DFT results

[r2SCAN+rVV10] GaN(0001) 2×2 (N adatoms, H-covered), reaction H* → H(g) (desorption of a radical) at a surface N adatom, 1.05 nm² supercell: length of the N-H bond before it breaks = 1.02 Å